{"formula": "ScCu8", "sg": "I4/mmm", "xc": "r²SCAN", "reflectance (450 nm) [%]": 48, "reflectance (550 nm) [%]": 52, "reflectance (633 nm) [%]": 66, "reflectance (650 nm) [%]": 69}
{"formula": "Ni9Si4B2", "sg": "I-42m", "xc": "r²SCAN", "interband ε2 (0.5 eV)": 45, "interband ε2 (0.75 eV)": 27, "interband ε2 (1 eV)": 30, "interband ε2 (1.25 eV)": 32, "interband ε2 (1.5 eV)": 25, "interband ε2 (2 eV)": 20}
{"formula": "NpP2S6", "sg": "P42/m", "xc": "r²SCAN+rVV10", "mean Bader basin volume (Np) [Å³]": 18.7, "mean Bader basin volume (P) [Å³]": 10.6, "mean Bader basin volume (S) [Å³]": 30.1}
{"formula": "TiWSi", "sg": "Pnma", "xc": "r²SCAN", "reflectance (450 nm) [%]": 50, "reflectance (550 nm) [%]": 55, "reflectance (633 nm) [%]": 53, "reflectance (650 nm) [%]": 53}
{"formula": "NiMoO4·H2O", "sg": "C2/c", "xc": "r²SCAN+U", "volume [Å³ per atom]": 11.5}
{"formula": "SrIr2Al5", "sg": "Immm", "case": "193Ir Mössbauer spectrum", "xc": "r²SCAN", "isomer shift against Ir metal (Ir) [mm/s]": 1.32}
{"formula": "SrCdSbBr", "sg": "R-3m", "xc": "r²SCAN+rVV10", "nearest neighbours (Cd–Sb) [Å]": 2.89, "nearest neighbours (Sr–Br) [Å]": 3.06}
{"formula": "Ni3RuB2", "sg": "C2/m", "xc": "r²SCAN", "absorption of a small sphere in water (400 to 700 nm) [μm²/μm³]": 17, "absorption of a small sphere in water (700 to 1350 nm) [μm²/μm³]": 4.1}
{"formula": "NiCu5Zn", "sg": "Cm", "xc": "r²SCAN", "bulk modulus [GPa]": 164}
{"formula": "P4S3", "sg": "Pnma", "xc": "r²SCAN", "r2SCAN gap without the coupling [eV]": 2.57}
{"formula": "BaY5Ag6", "sg": "Cmmm", "xc": "r²SCAN", "unscreened plasma energy of free electrons [eV]": 3.85, "least unscreened plasma energy over polarisations [eV]": 3.70, "lowest plasmon [eV]": 10.94, "plasmonic quality −ε1/ε2 at 633 nm": 0.42, "sunlight absorbed by an opaque piece [%]": 40, "daylight through a 10 nm film [%]": 52}
{"formula": "Ca4PdPt2Ag", "sg": "R-3m", "xc": "r²SCAN", "resistivity times mean free path along worst axis [×10⁻¹⁶ Ω m²]": 21.3}
{"formula": "C2H14Mn2N2O10P2", "sg": "P1", "xc": "r²SCAN+U+rVV10 shifted to the HSE06 gap", "onset of direct absorption at 1 per μm [eV]": 6.14, "computed onset above band gap [eV]": 0.94, "onset of direct absorption at 10 per μm [eV]": 7.76, "direct absorption at 589 nm [per μm]": 0.00, "efficiency of an ideal solar cell 0.5 μm thick by direct absorption [%]": 0.0}
{"formula": "Tl2HgPtBr6", "sg": "Fm-3m", "xc": "HSE06", "computed band gap [eV]": 0.00}
{"formula": "PaS2Cl", "sg": "Cmcm", "xc": "r²SCAN+rVV10", "nearest neighbours (Pa–S) [Å]": 2.71, "nearest neighbours (Pa–Cl) [Å]": 2.76}
{"formula": "Na5WO6", "sg": "C2/m", "xc": "r²SCAN", "nearest neighbours (W–O) [Å]": 1.93, "nearest neighbours (Na–O) [Å]": 2.28}
{"formula": "Rb2Nb6VCl18", "sg": "R-3", "xc": "r²SCAN+U", "nearest neighbours (Nb–Cl) [Å]": 2.45, "nearest neighbours (V–Cl) [Å]": 2.56, "nearest neighbours (Rb–Cl) [Å]": 3.48}
{"formula": "K2Ce2PuS6", "sg": "C2/m", "xc": "r²SCAN+rVV10", "computed whole band gap of the insulating spin [eV]": 2.67}
{"formula": "K4P2O7", "sg": "P63/mmc", "xc": "r²SCAN + SOC", "valence spin splitting [meV]": 0.00, "valence spin splitting coefficient α [eV Å]": 0.00, "conduction spin splitting [meV]": 0.00, "conduction spin splitting coefficient α [eV Å]": 0.00}
{"formula": "Ca2NiTiO6", "sg": "R-3", "xc": "r²SCAN+U", "electron mass (in the ab plane) [m_e]": 0.55, "electron mass (along c) [m_e]": 0.62}
{"formula": "SrMgIn4", "sg": "Immm", "xc": "r²SCAN", "permittivity at 633 nm (ε1)": -14, "permittivity at 633 nm (ε2)": 33}
{"formula": "Ba3CoMn2O9", "sg": "C2/m", "xc": "r²SCAN+U", "bulk modulus [GPa]": 120}
{"formula": "C14H8CuF4N4O4", "sg": "P-1", "xc": "r²SCAN+rVV10", "bulk over shear modulus": 2.05, "longitudinal sound speed [km/s]": 3.77, "transverse sound speed [km/s]": 2.05, "mean sound speed [km/s]": 2.29, "Debye temperature [K]": 313, "minimum lattice thermal conductivity [W/(m K)]": 0.93}
{"formula": "TlPbInF6", "sg": "Imma", "xc": "r²SCAN", "mean Bader charge (Tl) [e]": 0.92, "mean Bader charge (Pb) [e]": 1.62, "mean Bader charge (In) [e]": 2.18, "mean Bader charge (F) [e]": -0.79}
{"formula": "CsKTcO4", "sg": "P21/m", "xc": "r²SCAN", "electron effective mass [electron masses]": 5.70}
{"formula": "HfRuRhGa", "sg": "F-43m", "xc": "r²SCAN", "colour CIELAB (L*)": 75, "colour CIELAB (a*)": 1, "colour CIELAB (b*)": 8, "colour CIELAB (C*)": 8}
{"formula": "Pa4PuO10", "sg": "R-3m", "xc": "r²SCAN", "site moments (Pu) [μB]": 4.43}
{"formula": "CrSb2F12", "sg": "P-1", "xc": "r²SCAN+U+rVV10", "electron mass (at 23° from [11−1]) [m_e]": 0.74, "electron mass (at 12° from [1−1−1]) [m_e]": 0.83, "electron mass (at 18° from the normal to the bc plane) [m_e]": 0.90}
{"formula": "RhAuAl2", "sg": "Amm2", "xc": "r²SCAN", "nearest neighbours (Rh–Al) [Å]": 2.56, "nearest neighbours (Au–Al) [Å]": 2.67}
{"formula": "LaCuAlGe2", "sg": "I-4m2", "xc": "r²SCAN", "unscreened plasma energy of free electrons [eV]": 4.66, "least unscreened plasma energy over polarisations [eV]": 3.82, "lowest plasmon [eV]": 14.44, "sunlight absorbed by an opaque piece [%]": 42, "daylight through a 10 nm film [%]": 22, "width of hyperbolic range [eV]": 0.00}
{"formula": "Ta2VB2", "sg": "P4/mbm", "xc": "r²SCAN", "volume [Å³ per atom]": 11.6}
{"formula": "CaPd6Sn4", "sg": "P-6m2", "xc": "r²SCAN", "absorption of a small sphere in water (400 to 700 nm) [μm²/μm³]": 20, "absorption of a small sphere in water (700 to 1350 nm) [μm²/μm³]": 5.8}